Calculated properties

At the ωB97X-D3(BJ) level, the transition state of the gas-phase protolysis Sc(Me-amd)Cp2 + N2H4 → Sc(Me-amd)(NH2NH)Cp + CpH (singlet path; Me-amd: N,N'-dimethylacetamidinate) shows an abs(ν_imag) of 1002 1/cm and a Hirshfeld partial charge summed over the first reactant's atoms of -0.07 e.
At the ωB97X-D3(BJ) level, the transition state for the gas-phase protolysis reaction RhF6 + H2O2 → Rh(OOH)F5 + HF (S = 3/2) shows an abs(ν_imag) of 78 1/cm, a Hirshfeld partial charge summed over the first reactant's atoms of -0.32 e and a total spin population on the atoms of the first reactant of 2.00.
According to ωB97X-D3(BJ), the transition state of the gas-phase protolysis TaCp(CO)4 + HI → TaI(CO)4 + CpH (singlet PES) has an abs(ν_imag) of 40 1/cm, a Ta–H distance for the extra bond between the two reactants of 2.17 Å, a Mayer bond order (MBO) of the additional Ta–H bond linking the reactants of 0.17 and a Hirshfeld partial charge summed over the first reactant's atoms of 0.52 e.
At the ωB97X-D3(BJ) level, the transition state of the gas-phase reaction Ru(EtCp)(dmpd) + Si(NH2)4 → Ru(EtCp)(NH2) + Si(NH2)3(CH(C(CH2)(CH3))2) (singlet path, step 1 of 2; second reactant: a molecular model of an amino group; surface modeled: silicon nitride; dmpd: 2,4-dimethylpentadienyl) (remark: another of the model's groups binds in the highest saddle, which may lie too low) shows an abs(ν_imag) of 205 1/cm, a Ru–N distance for the extra bond between the two reactants of 2.19 Å, a Mayer bond order (MBO) of the additional Ru–N bond linking the reactants of 0.40, a Ru–Si distance for the extra bond between the two reactants of 2.70 Å, a Mayer bond order (MBO) of the additional Ru–Si bond linking the reactants of 0.13 and a Hirshfeld partial charge summed over the first reactant's atoms of -0.08 e.
According to ωB97X-D3(BJ), the transition state of the gas-phase protolysis Rh(hfac)(CO)2 + (CH3)2NNH2 → Rh(CH3N(CH3)NH)(CO)2 + Hhfac (singlet path, step 1 of 2; Hhfac: hexafluoroacetylacetone (enol), hfac: hexafluoroacetylacetonate) has an abs(ν_imag) of 59 1/cm and a Hirshfeld partial charge summed over the first reactant's atoms of -0.41 e.
According to ωB97X-D3(BJ), the transition state of the gas-phase ligand exchange NiH(tmeda)Cl + BH3 → NiH2(tmeda) + BH2Cl (singlet path; tmeda: tetramethylethylenediamine) has an abs(ν_imag) of 300 1/cm, a Ni–B distance for the extra bond between the two reactants of 2.00 Å, a Mayer bond order (MBO) of the additional Ni–B bond linking the reactants of 0.51 and a Hirshfeld partial charge summed over the first reactant's atoms of -0.03 e.
According to ωB97X-D3(BJ), the transition state of the gas-phase protolysis Ta(NH2)I4 + NH3 → Ta(NH2)2I3 + HI (singlet path, step 2 of 2) has an abs(ν_imag) of 618 1/cm and a Hirshfeld partial charge summed over the first reactant's atoms of -0.05 e.
At the ωB97X-D3(BJ) level, the transition state of the gas-phase reaction HfCpCl3 + Si(OCH3)(OSiH3)3 → Hf(CH3O)Cl3 + Si(OSiH3)3(cyclo[CHCHCHCHCH]) (singlet path; second reactant: a molecular model of a methoxy group; surface modeled: silica) (remark: another of the model's groups binds in the highest saddle, which may lie too low) shows an abs(ν_imag) of 120 1/cm, a Mayer bond order (MBO) of the additional Hf–O bond linking the reactants of 0.30, a C–Si distance for the extra bond between the two reactants of 2.67 Å, a Mayer bond order (MBO) of the additional C–Si bond linking the reactants of 0.23 and a Hirshfeld partial charge summed over the first reactant's atoms of -0.20 e.
At the ωB97X-D3(BJ) level, the transition state of the gas-phase addition Ta((CH3)3CN)(N(CH3)2)3 + BCl3 → Ta(BCl2NC(CH3)3)(N(CH3)2)3Cl (reaction step 1 of 2 on the singlet potential energy surface) shows an abs(ν_imag) of 101 1/cm and a Hirshfeld partial charge summed over the first reactant's atoms of -0.04 e.
According to ωB97X-D3(BJ), the transition state for the oxidative addition reaction MoI4 + H2 → MoH2I4 in the gas phase (singlet PES) has an abs(ν_imag) of 409 1/cm and a Hirshfeld partial charge summed over the first reactant's atoms of 0.04 e.
At the ωB97X-D3(BJ) level, the transition state of the gas-phase oxidative addition Rh(Me-amd)(CO)2 + GeH4 → RhH(Me-amd)(GeH3)(CO)2 (singlet path; Me-amd: N,N'-dimethylacetamidinate) shows an abs(ν_imag) of 146 1/cm and a Hirshfeld partial charge summed over the first reactant's atoms of 0.05 e.
According to ωB97X-V, the saddle point for the gas-phase MoF5 + SiH(CH3)3 → MoHF4 + SiF(CH3)3 ligand-exchange reaction (doublet pathway) has an abs(ν_imag) of 203 1/cm, a Mo–Si distance for the extra bond between the two reactants of 3.08 Å, a Mayer bond order (MBO) of the additional Mo–Si bond linking the reactants of 0.20, a Hirshfeld partial charge summed over the first reactant's atoms of -0.19 e and a total spin population on the atoms of the first reactant of 1.00.
At the ωB97X-D3(BJ) level, the transition state of the gas-phase reaction CoCp2 + C6H5OH → Co(OC6H5)Cp + CpH (doublet path; second reactant: a molecular model of a phenolic hydroxyl; surface modeled: an oxidised carbon mask, or a resist) shows an abs(ν_imag) of 1146 1/cm, a Hirshfeld partial charge summed over the first reactant's atoms of 0.08 e and a total spin population on the atoms of the first reactant of 0.99.
According to ωB97X-D3(BJ), the transition state of the gas-phase ligand exchange RhCl3 + SiH3N(CH3)2 → Rh(N(CH3)2)Cl2 + SiH3Cl (triplet path) has an abs(ν_imag) of 92 1/cm, a Hirshfeld partial charge summed over the first reactant's atoms of -0.12 e and a total spin population on the atoms of the first reactant of 2.00.